formula, symmetry, case, method, remark, result
gas-phase reaction SiCl2(OiPr)2 → SiCl(OiPr)2 + Cl, -, -, a collision-limit estimate on r²SCAN-D4//PBE0-D3(BJ), not checked against measurements, log₁₀ of the upper-bound high-pressure-limit rate coefficient in s⁻¹ at 200 °C -34.2; log₁₀ of the upper-bound high-pressure-limit rate coefficient in s⁻¹ at 300 °C -25.1; log₁₀ of the upper-bound high-pressure-limit rate coefficient in s⁻¹ at 400 °C -18.7
gas-phase dissociative electron attachment e⁻ + AlCl(NMe3) → AlCl⁻ + NMe3, -, -, CCSD(T)//ωB97X-D3(BJ), not checked against measurements, 0 K thermochemical limit for the reaction 0.51 eV
"AlMe3 adsorbed on Si(111), with one OH on each top Si atom", -, associative (non-dissociative) adsorption at 0.87 nm⁻², r²SCAN+rVV10, an idealized termination, surface deformation energy 0.39 eV; adsorbate contribution to the deformation energy 0.33 eV; interaction energy of the deformed adsorbate and surface -1.89 eV; non-local van der Waals contribution to the adsorption energy -0.33 eV
the aqueous equilibrium [Ge(OH)3(H2O)2]⁺ ⇌ [Ge(OH)4] + H2O + H⁺, -, -, PBE0-D3(BJ)/SMD//B3LYP-D4 with no outer waters and a literature proton hydration energy, the same calculation in ωB97M-V/SMD missed its lab check; the method's mean absolute error on like measurements is 4.1 log units, acid dissociation constant (pKa) at 25 °C -9.2
wurtzite GaN with Lu on 8.33% of the cation sites, -, "(0001) film at -3% biaxial strain, one quasi-random Ga44Lu4N48 cell, single domain", PBEsol, not checked against measurements, "piezoelectric stress constant e33 0.45 C m⁻²; piezoelectric stress constant e31 -0.66 C m⁻²; piezoelectric stress constant e15 -0.46 C m⁻²; e31,f piezoelectric coefficient of a substrate-clamped film -0.80 C m⁻²"
pair of neutral P and Zr atoms in vacuum, -, "lowest electronic state found, unrestricted calculation", scalar-relativistic ωB97M-V, unlike r2SCAN's, net number of unpaired spins at a separation of 1 Å 1; net number of unpaired spins at a separation of 1.3 Å 1; net number of unpaired spins at a separation of 1.4 Å 1; net number of unpaired spins at a separation of 1.5 Å 1
gas-phase ligand exchange Ni(CH2CHCH2)Cp + Zn(C2H5)2 → Ni(C2H5)Cp + Zn(CH2CHCH2)(C2H5), -, -, transition-state theory with Eckart tunneling on ωB97M-V//ωB97X-D3(BJ), not checked against measurements, high-pressure-limit log₁₀(reaction efficiency per collision) at 100 °C -12.3; high-pressure-limit log₁₀(reaction efficiency per collision) at 200 °C -9.6; high-pressure-limit log₁₀(reaction efficiency per collision) at 300 °C -8.4; high-pressure-limit log₁₀(reaction efficiency per collision) at 400 °C -8.0
first transition state in the aqueous cleavage of the Hf-O bond of Hf(OH)3-OTi(OH)3 (a cluster model of doped or mixed HfO2) by H2O2 (keeping its O-O bond), -, "3 further explicit waters, etchant at 1 mol/L, a path on which the metal first binds the new group; at this point: Hf-O forms and 2 H transfers", B3LYP-D4/C-PCM, -, r(Hf–O_leaving) 2.058 angstrom; imaginary frequency magnitude 616 1/cm
planar-constrained hexagonal h-ZnO doped with Ti on 2.08% of cation sites and charge-balanced by 2.08% cation vacancies, -, "0 GPa, Zn₄₆TiO₄₈ quasirandom supercell, single configuration", r²SCAN+rVV10, not checked against measurements, a-axis lattice parameter 3.414 angstrom; c-axis lattice constant 4.445 angstrom
Σ17 (410)[001] symmetric tilt grain boundary in fluorite NiSi2, -, -, r2SCAN, not checked against measurements; a lower structure may exist, grain boundary energy per unit area 1.1 J/m^2; excess volume per unit area 0.41 angstrom
AlSb, F4̄3m, "slip by 1/2[1-10] on (111), shuffle-type slip, 10×10²⁰ h⁺/cm³ of free carriers", r2SCAN, not checked against measurements, "γ_usf, relaxed parallel as well as perpendicular to the slip plane 872 mJ/m²; position of the unstable stacking fault as a fraction of the slip vector (normal and lateral relaxation) 0.5"
a shorted capacitor of polar (Pca21) Hf0.5Zr0.5O2 (111) between Ru(0001) electrodes, -, "6 cation planes thick, ordered alloy, hcp Ru strained to fit the film, abrupt single-domain model, polarization counted from cubic fluorite, with W in place of all the outermost cations and 1 O added for each outermost cation at its top interface", PBEsol on r²SCAN+rVV10 geometries, "not checked against measurements; such voltages were far off in lab checks, mostly with the wrong sign", "built-in voltage V_bi (top minus bottom electron barrier, D = 0) -0.27 V"
α-cristobalite SiO₂ (101) with silanol number α_OH = 4.9 nm⁻² (single silanols), -, "C atom (in a molecule with no bond to the surface; bonded to O and 2 C; one of 2 alike) of intact adsorbed acetylacetone (enol), adsorption density 0.61 nm⁻²", HSE06 ΔSCF on r²SCAN+rVV10 geometries, "its lab check passed, but had no case like this", "C 1s BE (vs. E_vac of the adsorbate-free surface, one-point calibration to experiment) 293.41 eV"
gaseous WO2(OH)2, -, name: dihydroxodioxotungsten, ωB97M-V//ωB97X-D3(BJ), -, proportion of O 2p character in the vertically ionised molecular orbital 98 %; root-mean-square (RMS) radius of the orbital from which the electron is removed in vertical ionization 1.6 angstrom
amorphous InGaZnO4 of low density (4.75 g/cm³), -, "H atom (neighbours Ga at 1.63 Å (which has 3 O), Zn at 1.94 Å (3 O); nearest O at 2.74 and 2.92 Å) at an O vacancy holding one H (charge +1; as H on metal; the missing O was bonded to 1 Ga and 2 Zn; nearest metals Ga at 1.8 Å, Zn at 2.1 Å, Zn at 2.8 Å, In at 3.1 Å and Ga at 3.7 Å)", HSE06 on r²SCAN geometries, "such values missed their lab check, which had only other elements; a learned potential made the glass", ²H QCC (C_Q) 0.069 MHz; η_Q 0.15
NiAl, Pm3̄m, "free-standing 1.29 nm thick (100) film, 9-atomic-layer slab, Al termination on both surfaces, ordered N overlayer adsorbed on the upper one at a coverage of 6.1 atoms/nm²", r2SCAN, not checked against measurements, "surface binding energy per adsorbed N atom with respect to ½ N₂ (negative if favourable, not ZPE-corrected) -1.24 eV"
Al₅Mo, R3̄c, "off-stoichiometric, +0.2 at.% Mo", r²SCAN + transition-state theory with r²SCAN vibrations, this method missed its lab check on diffusion in compounds; a lower path may exist, "local Arrhenius slope −k_B ∂ln D/∂(1/T) at 300 °C for net-transport, non-tracer D of whole formula units within the basal plane 2.19 eV; base-10 logarithm of the in-plane (basal) formula-unit diffusion coefficient for net, non-tracer transport, in cm²/s, at 100 °C -32.6; base-10 logarithm of the in-plane (basal) formula-unit diffusion coefficient for net, non-tracer transport, in cm²/s, at 300 °C -22.3; base-10 logarithm of the in-plane (basal) formula-unit diffusion coefficient for net, non-tracer transport, in cm²/s, at 400 °C -19.4; pre-exponential factor of the net-transport (non-tracer) diffusion coefficient of whole formula units in the basal plane 0.001 cm²/s; ΔV* of the net-transport diffusivity of whole formula units (not tracer), in the basal plane 0.78 atomic volumes"
step in which adsorbed CH₃C(CH₂)C(CH₂)CH₂ and adsorbed O react to give adsorbed CH₃C(CH)C(CH₂)CH₂ and adsorbed OH on Ru(101̄5), -, -, r²SCAN+rVV10//rev-vdW-DF2, not checked against measurements, Δ_rE for separately adsorbed species 0.27 eV
clean Mo(110) surface, -, "MoCl5 adsorbed on a full inhibitor layer of butyl(dimethylamino)dimethylsilane (bound by SiMe2(nBu)(NMe2) → SiC8H20N* + ½ H2; 2.0 per nm²), simulation cell cross-section 1.54 nm²", rev-vdW-DF2//r²SCAN+rVV10, "not checked against measurements; the adsorbed precursor is ionized, so this holds only at about one per cell", "adsorption energy for molecular (undissociated) adsorption, negative if favourable -2.06 eV"
gaseous MoF, -, name: molybdenum monofluoride, ωB97X-D3(BJ), -, Mo–F interatomic distance 1.897 angstrom
polar orthorhombic (Pca21) ZrO₂ with Al on 3.12% of the cation sites and Ta on 3.12% of the cation sites, -, "zero external stress, one Zr₃₀AlTaO₆₄ SQS supercell, one domain, index 1 for the long axis and 3 for the polar axis, pointing along P relative to fluorite", PBEsol, not checked against measurements, C11 343 GPa; C22 369 GPa; C33 365 GPa; C23 124 GPa; C13 104 GPa; C12 133 GPa
Cu, Fm-3m, "Ta-O pair (Ta on Cu's site and interstitial O), 108-site supercell, 4.13 Å apart, sharing 1 host neighbour, O beside 6 Cu", RPBE on rescaled r²SCAN geometries, not checked against measurements, binding energy (positive for attraction) 0.073 eV
gaseous FeI2(CO)3⁺, -, "doublet, rearranged, cation of: tricarbonyldiiodoiron", PBE0-D3(BJ)//ωB97X-D3(BJ), "the quartet is spin-contaminated, so the true gap may differ much; a ground state's spin is unsure; lacks the spin-orbit correction", quartet-state electronic energy with respect to the doublet state 0.10 eV
a-In–Ga–Zn–O with cation ratio In:Ga:Zn = 1:4:1, -, "In atom (bonded to 4 O at 2.07 to 2.16 Å), sample 2, generated by quenching, no defect introduced", LAK on r²SCAN geometries, "such values missed their lab check, which had only other elements; a learned potential made the glass", quadrupole coupling constant C_Q of ¹¹⁵In 197 MHz